Computed values

a 4-atom In cluster on hydroxylated α-Al2O3(0001), with 15.3 bridging OH per nm² (lowest form found, unreacted with the surface) was studied in rev-vdW-DF2 (remark: the same calculation in r2SCAN+rVV10 missed its lab check), where its binding energy per atom against isolated adatoms (positive if bound) equals 0.73 eV, its energy to detach one atom as an isolated adatom equals 1.43 eV, its binding energy per atom against free atoms (positive if bound) equals 1.60 eV and its energy to split into adsorbed clusters of 2 and 2 atoms equals 1.69 eV.
Within RPBE, Ag ad-cluster of 6 atoms on Cu(111) (lowest total energy among the structures sampled, no cluster-surface reaction) (remark: the same calculation in r2SCAN+rVV10 missed its lab check; a larger cell may hold a lower, longer shape) is found to have a binding energy per atom against isolated adatoms (positive if bound) of 0.07 eV, an energy to detach one atom as an isolated adatom of 0.16 eV, an energy per atom relative to the bulk metal of 0.10 eV, a binding energy per atom against free atoms (positive if bound) of 1.92 eV, an energy to split into adsorbed clusters of 4 and 2 atoms of 0.29 eV and an energy to split into adsorbed clusters of 3 and 3 atoms of 0.42 eV.
antimony cluster (n = 2) on a monolayer WSe2 support (lowest total energy among the structures sampled, no cluster-surface reaction) was studied in PBEsol (remark: the same calculation in r2SCAN+rVV10 missed its lab check), where its binding energy per atom against isolated adatoms (positive if bound) equals 1.60 eV, its energy to detach one atom as an isolated adatom equals 3.20 eV and its binding energy per atom against free atoms (positive if bound) equals 1.84 eV.
Within r2SCAN+rVV10, a 3-atom Pd cluster on Si(111), with one H on each top Si atom (lowest form found, including any reaction with the surface) (remark: this method missed its lab check; it reacts with the surface, and a lower structure may well be missing) is found to have a binding energy per atom against isolated adatoms (positive if bound) of 0.16 eV and a binding energy per atom against free atoms (positive if bound) of 3.70 eV.